Ca2Au2AsP in P3m1, #156, +5.4% shear strain between [0001] and [11-20] | r²SCAN | minimum optical phonon frequency ω_min at the Γ point (imaginary modes negative) 43.36 cm⁻¹
ordered MnSe0.125Te0.875 in P3m1, #156 | r²SCAN (remark: not the ground state) | minimum optical phonon frequency ω_min at the Γ point (imaginary modes negative) 16.40 cm⁻¹
Cs2Ga2As2O in C2/m, #12, +4.5% shear strain between [100] and [010] | HSE06 | minimum optical phonon frequency ω_min at the Γ point (imaginary modes negative) 45.87 cm⁻¹
MgScPt in Cmcm, #63, -3% biaxial strain in the (001) plane | HSE06 | minimum optical phonon frequency ω_min at the Γ point (imaginary modes negative) 64.78 cm⁻¹
TaMoRh6 in P-6m2 | SevenNet-0 (machine-learned potential) | minimum optical phonon frequency ω_min at the Γ point (imaginary modes negative) 59.85 cm⁻¹
Sr8RuRh3 in Pm-3m, #221 | MACE-MPA-0 (machine-learned potential) | minimum optical phonon frequency ω_min at the Γ point (imaginary modes negative) 11.91 cm⁻¹
ZrRu2N3 in P4/mmm, #123 | PET-OMat-S (machine-learned potential) | minimum optical phonon frequency ω_min at the Γ point (imaginary modes negative) -438.0 cm⁻¹
ScCu4In in F-43m, +0.8% uniaxial strain along [001] | r²SCAN | minimum optical phonon frequency ω_min at the Γ point (imaginary modes negative) 107.4 cm⁻¹